First-principles data

cubic diamond (Fd-3m) with 0.781% substitution of C by Ga (dopant density 1.4×10²¹ cm⁻³), periodic array of neutral dopants, at the undoped r2SCAN lattice, no spin-orbit coupling
functional: HSE06 on r2SCAN geometries
remark: not checked against measurements; unreliable, as the coarse k-mesh may polarize the carriers falsely; its carriers are neither clearly free nor bound
difference in conduction band edge energy between spin channels (minority minus majority): 0.009 eV